Q: What does PBEsol ΔSCF on r²SCAN+rVV10 geometries give for an S atom (bonded to H and C) of gaseous tert-butanethiol (tBuSH) (isolated molecule)?
A: The sulfur 2p3/2 ionisation energy referred to the vacuum level and calibrated against one measured line is 168.80 eV and the XPS chemical shift of S 2p3/2 vs. S bonded to 2 H in H2S(g) is -1.40 eV.

Q: What does transition-state theory on rev-vdW-DF2//r²SCAN+rVV10 give for the reaction O-H* + MoCl5 → O-MoCl4* + HCl at a full inhibitor layer of (dimethylamino)trimethylsilane (bound by SiMe3(NMe2) + H* → SiC3H9* + C2H7N; 3.9 per nm²), less one molecule per cell, on amorphous Ta2O5 with 4.7 OH per nm² (1.27 nm² cell, gas at 10 Pa) (remark: not checked against measurements; a product has no bond to the surface, and might desorb; a surface atom is drawn up, over an unknown barrier; from a constrained structure, not a true saddle; one patch of a glass that a learned potential made; the slab has a lower form; the true top may be higher; with estimated vibrations)?
A: The log10 of the net rate per site in s⁻¹ at 250 °C, ignoring competing reactions is -10.6, the log10 of the net rate per site in s⁻¹ at 400 °C, ignoring competing reactions is -8.4 and the log10 of the net rate per site in s⁻¹ at 550 °C, ignoring competing reactions is -6.9.

Task: estimate the DFT (PBEsol) result for the (113) twin boundary in MnP-type NiSi (remark: not checked against measurements).
Answer: γGB 0.996 J/m^2

Q: What does ωB97X-D3(BJ) give for the addition reaction OsO4 + HCHO → OsO2(HCOO)(OH) in the gas phase?
A: The internuclear distance R(H-C) of the ruptured bond in the reaction product is 3.47 Å, the Mayer bond order of the broken H-C bond in the product is 0.00, the distance between the newly bonded H and O atoms in the product is 0.97 Å, the product Mayer bond order for the newly created H–O bond is 0.95, the distance between the newly bonded C and O atoms in the product is 1.20 Å and the product Mayer bond order for the newly created C–O bond is 1.94.

Q: What does DFT (PBEsol) give for wurtzite AlN with 41.7% Er on the cation sublattice (stress-free, one quasi-random Al28Er20N48 cell, lowest unconstrained path found for polarization reversal in 48 formula units) (remark: not checked against measurements)?
A: The ΔEsw (switching barrier) is 42.1 meV per formula unit.

Task: estimate the r2SCAN meta-GGA result for an In atom (bonded to 6 O; 3.61 Å from the defect) at an O vacancy (charge +2; the missing O was bonded to 3 In; nearest metals In at 2.5 Å, In at 2.9 Å, In at 3.2 Å, In at 3.6 Å and In at 3.8 Å) in amorphous In2O3 (remark: such values missed their lab check, which had only other elements; a learned potential made the glass; includes a lasting rearrangement of the glass; the sign means little, as η is near 1).
Answer: nuclear quadrupole interaction constant C_Q(¹¹⁵In) -149 MHz and quadrupolar asymmetry parameter ηQ 0.91

Task: estimate the r²SCAN with semicore states result for an O atom (bonded to 2 In and 1 Ga at 1.86 to 2.14 Å) in In-Ga-Zn oxide (amorphous, 3:1:2 metal atomic ratio) (defect-free, quenched sample 5) (remark: such values missed their lab check; a learned potential made the glass).
Answer: ¹⁷O C_Q 5.63 MHz

Task: estimate the r²SCAN+rVV10 result for initially bare anatase TiO2(101), after adsorbing 3.4 HF per nm² (1.16 nm² cell) (remark: a rebuilt layer, which a real surface needn't reach; from a provisional projection).
Answer: mean F-Ti ICOHP for added F bonded to 1 Ti -5.87 eV and ⟨ICOBI⟩(F–Ti), added F, CN_Ti = 1 0.86

Q: What does LC-ωPBE-D3(BJ)/SMD//B3LYP-D4 give for the aqueous cleavage of the Si-O bond of SiF3-OSi(OH)3 (a cluster model of SiO2) by water (helped by NH4⁺) (3 further explicit waters, etchant at 1 mol/L, associative path) (remark: this method missed its lab check)?
A: The Gibbs free energy barrier at 25 °C (largest rise from the reactants or any preceding minimum) is 43.2 kJ mol⁻¹ and the log10(k_Eyring/s⁻¹) per bond at 25 °C with 1 mol/L etchant is 5.2.

Q: What does ωB97M-V//ωB97X-D3(BJ) give for gaseous Mo(CO)2(NH3)⁻ (doublet, anion of: amminedicarbonylmolybdenum)?
A: The electronic energy difference E(quartet) − E(doublet) is 0.23 eV.

Q: What does ωB97M-V//ωB97X-D3(BJ) give for gaseous TeF6 (name: tellurium hexafluoride) (remark: not checked against measurements)?
A: The adiabatic ionisation energy is 14.52 eV, the VEA is 1.70 eV and the vertical detachment energy of the anion is 4.24 eV.

Q: What does ωB97M-V//ωB97X-D3(BJ) give for gaseous Ti(OEt)3 (name: triethoxotitanium)?
A: The Ti 3d character of the excess-electron orbital in the relaxed anion is 67 %, the Ti 4s character of the excess-electron orbital in the relaxed anion is 28 % and the √⟨r²⟩ of the excess-electron orbital at the anion's equilibrium structure is 1.9 Å.

Task: estimate the DFT-LDA result for an antiparallel bilayer of PtS2 in AbC CbA stacking (at +2% biaxial strain, sites lettered from the bottom, anions in capitals) (remark: not checked against measurements).
Answer: E − E(AbC AcB) 126.84 meV per unit cell and vdW gap d_vdW (atomic plane to atomic plane) 3.631 Å

Task: estimate the LAK on r²SCAN geometries result for the Fd-3m germanium host with thallium impurities at 3.12% occupancy of the Ge site (1.4×10²¹ cm⁻³) (periodic array of neutral dopants, at the undoped r2SCAN lattice, no spin-orbit coupling, conduction band edge taken at L) (remark: the same calculation in HSE06 missed its lab check).
Answer: doping-induced increase in optical bandgap 0.636 eV, free-hole optical mass m_opt 0.326 m_e and ωp (unscreened) 2.41 eV

Q: What does r²SCAN+rVV10 give for the reaction H(surface) + HCl(g) → Cl(surface) + H2(g) on Si(100)-(2×1), with one H on each dimer atom, after replacing 3.4 H per nm² by Cl (1.18 nm² cell) (remark: this method missed its lab check on metals)?
A: The coverage-averaged reaction energy, 0 → this coverage is -0.84 eV and the mean energy of reaction for raising the coverage from 1.7 per nm² to this value is -0.83 eV.

Task: estimate the r2SCAN meta-GGA result for diffusion of interstitial Cu in wurtzite zinc monoxide (path: the lowest for long-range travel within one plane, charge +1) (remark: a rival form or path lies close; not checked against measurements).
Answer: volume of migration, defined as +∂Em/∂p -2.6 Å^3, strain derivative of the migration barrier for biaxial strain in the (001) plane (tensile positive) 2 meV/%, smallest signed change in migration barrier per unit tensile strain over all orientations, uniaxial stress along [100] -6 meV/% and maximum strain derivative of the migration barrier over orientations, uniaxial stress along [100] (tensile strain positive) 8 meV/%

Q: What does ωB97M-V/C-PCM//B3LYP-D4 give for the aqueous cleavage of the Sb-O bond of Sb(OH)2-OSb(OH)2 (a cluster model of the native oxide of a III-V compound of Sb) by HF with H3O⁺ (3 further explicit waters, etchant at 1 mol/L, its parts already together, associative path) (remark: this method missed its lab check; the change with temperature is unreliable; rough, as its top isn't a saddle)?
A: The log10 of the pseudo-first-order Eyring rate constant per bond in s⁻¹ at 80 °C and 1 mol/L preassociated etchant is 4.3.

Q: What does B3LYP-D4/C-PCM give for the third transition state in the aqueous cleavage of the Si-H bond of SiF3-H by HF (3 further explicit waters, etchant at 1 mol/L, associative path; at this point: Si-H breaks and H transfer)?
A: The silicon–hydrogen separation along the bond to the leaving group is 1.663 Å and the magnitude of the imaginary vibrational frequency is 587 cm⁻¹.

Task: estimate the rev-vdW-DF2 result for Al(CH3)2Cl on the (111) surface of molybdenum.
Answer: shortest Al–Mo bond length between adsorbate and surface 2.69 Å, shortest C–Mo bond length between adsorbate and surface 2.27 Å, shortest Cl–Mo bond length between adsorbate and surface 2.48 Å, longest Al-C bond length in the adsorbate 2.20 Å and adsorbate Al–Cl bond length 2.39 Å

Q: What does r²SCAN+rVV10 give for a C atom (bonded to O and W; one of 6 alike) of intact adsorbed W(CO)6 on bare α-Al2O3 (0001) substrate (coverage 0.73 per nm²)?
A: The bond distance R(C–O) is 1.14 Å, the bond distance R(C–W) is 2.07 Å and the height relative to the topmost heavy atom of the surface before adsorption is 5.3 Å.

Task: estimate the RPBE on rescaled r²SCAN geometries result for an unsupported 1.9-nm-thick nanosheet with (100) faces, made of ruthenium monosilicide in Pm-3m (13 atomic layers, both faces Si-terminated, 300 K, current along [010]) (remark: not checked against measurements).
Answer: Sharvin conductance per unit width with EF shifted by -0.2 eV 14.3 G₀/nm, Sharvin conductance per unit width with EF shifted by -0.1 eV 16.0 G₀/nm, Sharvin conductance per unit width with EF shifted by +0.1 eV 14.6 G₀/nm and Sharvin conductance per unit width with EF shifted by +0.2 eV 12.6 G₀/nm

Q: What does r²SCAN on rescaled PBEsol geometries give for an unsupported 3.05-nm-thick nanosheet with (110) faces, made of platinum in Fm-3m (22 atomic layers, 300 K, current along [001]) (remark: not checked against measurements)?
A: The width-normalised Sharvin conductance GSh/W is 63.9 G₀/nm, the ballistic conductance normalised to cross-sectional area is 1.61 ×10¹⁵ S/m², the (G_bal/A)/(G_bal/A)_bulk is 0.781 and the (σ/τ)/(σ/τ)_bulk at equal constant τ is 0.589.

Task: estimate the DFT (PBEsol) result for wurtzite GaN with 8.33% Lu on the cation sublattice ((0001) film at +1% biaxial strain, one quasi-random Ga44Lu4N48 cell, uniform polarization reversal through the layered hexagonal structure) (remark: not checked against measurements).
Answer: ΔEsw (switching barrier) 441.9 meV per formula unit, relative energy of the reversed state (initial state = 0, dopants not redistributed) 0.0 meV per formula unit and ½ΔP on switching, c-axis component 124.5 μC/cm²

Q: What does LC-ωPBE give for a Ga dangling bond (backed by two As and one O) near the interface of Al2O3 on cation-terminated In0.5Ga0.5As(001) (0.5 Å into the In0.5Ga0.5As from interface 1, the upper cation-terminated (001) face of In0.5Ga0.5As against Al2O3, total charge 0, reaction: Ga• + H2 → Ga-H + H) (remark: one path at one site in one model; the released atom ends up bonded, not free; not checked against measurements)?
A: The forward activation energy is 0.96 eV.

Q: What does rev-vdW-DF2 give for MoOCl2 adsorbed on the Mo/N-terminated (001) surface of β-Mo2N (remark: some starts fell apart, so it may be short-lived)?
A: The change in zero-point vibrational energy (ZPVE) upon adsorption is 0.04 eV, the Bader charge on the adsorbate (net) is -1.11 e, the work function change upon adsorption at one adsorbate per 1.08 nm² is 0.47 eV and the top harmonic vibrational frequency of the adsorbed species is 708 cm⁻¹.

Q: What does PBEsol on HSE06 geometries give for the point defect Y_{Si} in β-trisilicon tetranitride (charge -2, spin 1/2, about Cs symmetry, nucleus: Y with 5 N at 2.11 to 2.75 Å, part of the defect and with the most spin) (remark: hardly checked against measurements for such a metal; this charge is never the stable one; the orbital term is left out, and may be large; the isotropic part lacks core polarization)?
A: The ⁸⁹Y isotropic hyperfine coupling constant is -16.2 MHz and the ⁸⁹Y dipolar hyperfine coupling constant T (A∥ = A_iso + 2T) is -5.90 MHz.

Q: What does r²SCAN ΔSCF on r²SCAN+rVV10 geometries give for an O atom (in a molecule with no bond to the surface; bonded to C and Si; accepting an H bond from O) of intact adsorbed SiMe3(OEt) on (101) face of alpha-cristobalite SiO2 carrying 4.9 hydroxyls per square nanometre as single silanols (coverage 0.61 per nm²) (remark: not checked against measurements)?
A: The core-level O 1s binding-energy shift (relative to O bonded to C and Si in gaseous SiMe3(OEt)) is 0.42 eV, the initial-state part of the O 1s shift (relative to O bonded to C and Si in gaseous SiMe3(OEt)) is 1.17 eV and the final-state (screening) part of the O 1s shift (relative to O bonded to C and Si in gaseous SiMe3(OEt)) is -0.75 eV.

Q: What does r²SCAN with semicore states give for an O atom (bonded to 3 In and 1 Zn at 2.10 to 2.29 Å) in low-density amorphous InGaZnO4 (5.24 g/cm³) (defect-free, quenched sample 3) (remark: such values missed their lab check; a learned potential made the glass)?
A: The ¹⁷O C_Q is 1.13 MHz.

Q: What does rev-vdW-DF2 give for the reaction AlH2(CH3)* → AlH(CH3)* + H* on Al/Ni-terminated NiAl(110) (remark: this method puts whole depositions too far uphill)?
A: The ΔE_rxn (species adsorbed separately) is -0.21 eV.

Task: estimate the ωB97M-V/SMD//B3LYP-D4 result for the fourth transition state in the aqueous cleavage of the Si-O bond of SiF3-OSi(OH)F2 (a cluster model of SiO2) by HF (3 further explicit waters, etchant at 1 mol/L, associative path; at this point: Si-O breaks and H transfer).
Answer: Wiberg bond index (WBI) for the Si-O bond to the departing group 0.10, intrinsic atomic orbital (IAO) charge on the Si center 2.04 e and IAO charge q(O) of the leaving atom -0.89 e

Task: estimate the r²SCAN + spin-orbit coupling result for Mo2CoB2 in Immm (remark: not checked against measurements).
Answer: squared Drude plasma frequency (ħω_p)² along a 16.7 eV², b-axis Drude plasma energy squared 22.4 eV² and squared Drude plasma frequency (ħω_p)² along c 13.4 eV²

Task: estimate the rev-vdW-DF2 result for a layer of atomic N on the W(110) surface (5.3 N atoms/nm²) (remark: this method missed its lab check on pure metals).
Answer: mean adsorption energy per N atom (N taken from gaseous NH3 minus 3/2 H2, negative if exothermic) -1.07 eV